Simulation summary

Crystal & Symmetry & System & Method & Remark & Result \\
\hline
MgZnGa6 & P4/mmm & Sn substituting for Ga (next to 8 Ga, 2 Mg and 2 Zn), 1 in 24 & r²SCAN+rVV10 & - & density of states within about 0.4 eV of the Fermi level 0.328 states/eV per atom \\
MgCd6ZnS8 & P-42m & - & r²SCAN+D4 & - & calculated widest gap near the Fermi level 1.919 eV; calculated gap between filled and empty levels 1.919 eV \\
monoclinic Pt8 Sr3 Zn1 & Cm & V_Pt^{×} (site 1 of 4), 36-atom supercell & HSE06 & - & density of states within about 0.4 eV of the Fermi level 0.365 states/eV per atom \\
hexagonal Ba1 Ge1 Ni2 & P63/mmc & Si_Ge, substituted fraction x = 1/8 & HISS & - & density of states within about 0.4 eV of the Fermi level 0.483 states/eV per atom \\
Ru3 Ti5 & - & thin film exposing the (110) face, ≈9 Å thick, Ru → Fe substitution at the outermost Ru sites & HSE06 & - & density of states within about 0.2 eV of the Fermi level 0.478 states/eV per atom \\
monoclinic Cu2 O5 Ru1 & C2/m & Cu_Ru^{×}, 32-atom supercell & r²SCAN+SOC & - & density of states within about 0.4 eV of the Fermi level 0.552 states/eV per atom \\
trigonal Ca3 Se1 Te2 & P-3m1 & - & LDA & - & mean electron effective mass 0.34 electron masses \\
AgInSn & R3m & - & MACE-MPA-0 (machine-learned potential) & - & volume 24 Å³ per atom \\
monoclinic Au1 Br4 I1 K2 & C2/m & - & HSE06 & - & mean distance from I to its nearest neighbour 3.467 Å; mean distance from Br to its nearest neighbour 2.470 Å \\
tetragonal Cd3 Se2 Te1 & I-4m2 & - & PBEsol & doubtful: it relaxed to a cell whose proportions differ from the given one's by over 8% & volume 30 Å³ per atom \\
tetragonal B2 C1 S1 & I-42d & - & PBEsol & without LO-TO splitting & highest zone-center phonon frequency 1019 cm⁻¹ \\
monoclinic Au1 Bi1 O2 & P21/m & (001) slab, 11.8 Å slab & r²SCAN+D3(BJ) & - & surface energy 0.4 J/m² \\
monoclinic Cd1 Mg2 O5 Zn2 & C2 & - & SCAN & - & median energy of the optical transitions 8.254 eV \\
tetragonal Ag3 Cu2 & P4/nmm & - & EAM (force field) & - & lowest optical phonon at the zone centre (negative if imaginary) 41.13 cm⁻¹ \\
trigonal In3 Ni2 & P-3m1 & substitutional vanadium on the Ni site, substituted fraction x = 1/12 & r²SCAN+rVV10 & doubtful & net spin moment of the cell 2.936 μB \\
tetragonal Cr4 In1 Ni1 Se8 & I-4m2 & - & r²SCAN & - & density of states within about 0.4 eV of the Fermi level 0.174 states/eV per atom; spin polarisation near the Fermi level -40.60 %; largest spin moment on one atom 3.077 μB \\
hexagonal cadmium telluride & - & S_Te, substituted fraction x = 1/18 & r²SCAN+rVV10 & - & substitution energy -0.5 eV \\
SnGe3Pb5C & R3m & - & r²SCAN+rVV10 & - & density of states within about 0.4 eV of the Fermi level 0.390 states/eV per atom \\
Zn2Al3InSi2N8 & C2 & - & SevenNet-0+D3(BJ) (machine-learned potential) & - & transverse speed of sound in a polycrystal 4.483 km/s; elastic Debye temperature 669.6 K \\
Sr2HfS4 & Pbam & (100) surface, 10.9 Å film & HSE06 & - & calculated band gap 2.3 eV \\
SrS3 & Aea2 & (010) surface, 12.1 Å film & r²SCAN & - & calculated smallest direct gap 1.505 eV \\
Pt5Cu4 & P1 & Au substituting for Cu (site 1 of 4), 1 in 16 & BEEF-vdW & doubtful: it includes the strain energy of another functional's geometry & substitution energy 0.4 eV \\
orthorhombic Hf4 Pd1 Rh1 & Cmmm & (100) slab, 6.9 Å slab & HSE06 & - & density of states within about 0.2 eV of the Fermi level 0.636 states/eV per atom \\
CoCuSn2 & P-6m2 & - & r²SCAN & - & elastic constant C33 177.2 GPa; elastic constant C44 71.14 GPa; Poisson's ratio (Hill average) 0.311; longitudinal speed of sound in a polycrystal 4.556 km/s; transverse speed of sound in a polycrystal 2.386 km/s; elastic Debye temperature 305.7 K \\
tetragonal Co2 Ge1 Si1 V2 & P-4m2 & - & GW (G0W0@PBE) & - & calculated band gap 0.9 eV \\
cubic Ge1 Pd1 Te1 & P213 & Te_Ge^{×}, 24-atom supercell & optB86b-vdW & - & density of states within about 0.4 eV of the Fermi level 0.353 states/eV per atom \\
Hf3ZrSe6Te2 & Cm & - & PET-OMat-S (machine-learned potential) & doubtful: it includes the strain energy of another functional's geometry & formation energy -1.2 eV per atom \\
tetragonal Cu2 Hg1 Sn1 Te4 & I-42m & Zn_Hg, substituted fraction x = 1/4 & WC & doubtful: it includes the strain energy of another functional's geometry & substitution energy -0.1 eV \\
monoclinic Br2 Cl2 F2 Sn1 Tl2 & C2/m & - & LDA & - & mean electron effective mass 0.75 electron masses \\
trigonal P1 Pd2 & P31m & Cu_Pd (11-fold site), substituted fraction x = 1/18 & r²SCAN & doubtful: this method may have relaxed the cell to another structure than the given one & substitution energy 0.7 eV \\
VNi2Al & Fm-3m & (110) surface, 6.1 Å film & LDA & - & density of states within about 0.2 eV of the Fermi level 1.247 states/eV per atom \\
Ta2Pt & I4/mcm & - & mTASK & - & density of states within about 0.2 eV of the Fermi level 0.549 states/eV per atom \\